First-principles data

formula	theory	remark	result
junction between In0.125Al0.3125Ga0.5625Sb and Ga0.6875Al0.3125Sb, strained to Ga0.6875Al0.3125Sb (001)	HSE06 + spin-orbit coupling	-	conduction-band edge of Ga0.6875Al0.3125Sb above that of In0.125Al0.3125Ga0.5625Sb 0.009 eV; valence-band edge of In0.125Al0.3125Ga0.5625Sb above that of Ga0.6875Al0.3125Sb 0.051 eV; calculated bandgap of In$_{0.125}$Al$_{0.3125}$Ga$_{0.5625}$Sb 0.903 eV; calculated bandgap of Ga0.6875Al0.3125Sb 0.963 eV
amorphous Al$_{2}$O$_{3}$ with a crystalline Cr$_{3}$Pt metal gate, with 7 interfacial O atoms per nm²	r2SCAN	a learned potential made the glass; this method failed its lab check	metal gate effective work function 5.722 eV